| formula | symmetry | functional | ε_∞ (AMSET input) |
|---|---|---|---|
| Al2GeS | I-42d | perturbation theory (r²SCAN) | 8.9 |